## clean Si(001)-2×1, strained by −1.5% in its plane, reaction Ge2H6(g) → GeH3* + GeH3* (dissociative adsorption; the two halves go to facing atoms of two dimer rows) at whichever two nearby dimer atoms give the lowest path (bare Si and bare Si), 2.29 nm² cell
transition-state theory on RPBE//r2SCAN+rVV10 results
remark: r2SCAN+rVV10 missed its lab check on barriers; a state with two lone dangling bonds may have a lower, spin-polarized form
log10 r (r in s⁻¹ per free site), from the gas phase at 1 Torr and 400 °C: -5.2
log10 r (r in s⁻¹ per free site), from the gas phase at 1 Torr and 600 °C: -3.5
log10 r (r in s⁻¹ per free site), from the gas phase at 1 Torr and 800 °C: -2.4
log10 r (r in s⁻¹ per free site), from the gas phase at 1 Torr and 1000 °C: -1.7

## Si0.5Ge0.5(100)-(2×1), with one H on each dimer atom, etch step (*Si)SiF3 + HF(g) → *SiH + SiF4(g) (HF breaking the last Si-Si back bond; once the site has reacted with 2 HF), starting bonds around one Si of the site, in Å: r(Si–F) = 1.58, 1.59 and 1.59, r(Si–Si) = 2.33, lateral cell area 1.22 nm²
transition-state theory on rev-vdW-DF2//r2SCAN+rVV10 results
remark: r2SCAN+rVV10 missed its lab check on barriers; one random arrangement of the alloy
log10 r (r in s⁻¹ per free site) from the gas phase at 1 Torr, 25 °C: -17.2
log10 r (r in s⁻¹ per free site) from the gas phase at 1 Torr, 250 °C: -8.7
log10 r (r in s⁻¹ per free site) from the gas phase at 1 Torr, 600 °C: -4.1
log10 of the kinetic constant in s⁻¹ for the adsorbed molecule passing over the barrier at 25 °C: -11.4
log10 of the kinetic constant in s⁻¹ for the adsorbed molecule passing over the barrier at 250 °C: -1.5

## a-SiO2 with 4.1 OH/nm², etch step (*O)3Si(OH) + HF(g) → (*O)2SiF(OH) + *OH (HF breaking the Si-O back bond), initial d(Si–O) = 1.59, 1.61, 1.64, 1.65 Å at one Si site, 1.45 nm² supercell
transition-state theory on ωB97M-V//r2SCAN+rVV10 results
remark: r2SCAN+rVV10 missed its lab check on barriers; a higher saddle may lie on the way; one patch of a glass that a learned potential made; one site of one small amorphous model; the surface is metastable, as it has a lower form
log10 r (r in s⁻¹ per free site) from the gas phase at 1 Torr, 25 °C: -10.2
log10 r (r in s⁻¹ per free site) from the gas phase at 1 Torr, 250 °C: -4.9
log10 r (r in s⁻¹ per free site) from the gas phase at 1 Torr, 600 °C: -2.0
log10 of the kinetic constant in s⁻¹ for the adsorbed molecule passing over the barrier at 25 °C: -9.7
log10 of the kinetic constant in s⁻¹ for the adsorbed molecule passing over the barrier at 250 °C: -0.1
log10 of the kinetic constant in s⁻¹ for the adsorbed molecule passing over the barrier at 600 °C: 5.1